compound; case; theory; remark; isotropic ⁹³Nb hyperfine coupling a [MHz]
m-zirconium(IV) oxide; Nb substituting for Zr (Nb_Zr), charge 0, spin 1/2, about C1 symmetry, nucleus: Nb with 7 O at 2.00 to 2.27 Å, part of the defect and with the most spin; r2SCAN on HSE06 geometries; "transition-metal guests' couplings missed their lab check; much of the isotropic part may be the PAW potential's error; the PAW potential put a test molecule's isotropic part far off; the orbital term is left out, and may be large; in a test radical the isotropic part was over 25% off the all-electron value"; -262